First-principles data

Sr2ReO3N (Cmcm) by r²SCAN -> μ_0M 0.054 T, spin polarisation at the Fermi level -84 %